| Compound | Symmetry | System | Theory | Result |
|---|---|---|---|---|
| Ge₄Y₂Zr₃ | Pnma | (010) face | LDA | surface energy 1.56 J/m2 |
| PtBi2 | P31m | - | r2SCAN+D4 | shear modulus 19 GPa; Young's modulus 51 GPa |